Simulation summary

PBEsol ΔSCF on r2SCAN+rVV10 geometries gives a surface Ru atom (bonded to H, 6 Al and 4 Ru; 0.1 Å above the adsorbate-free surface's top heavy atom; one of 2 alike) beside intact adsorbed GaEt3 on bare (110) face of RuAl (at a coverage of 1.00/nm²) (remark: its lab check passed, but had no case like this; partly dissociated, with a bond stretched by over 18%; at best metastable, as a reacted form is lower) a Ru 3d5/2 CLS relative to the substrate component of -0.09 eV.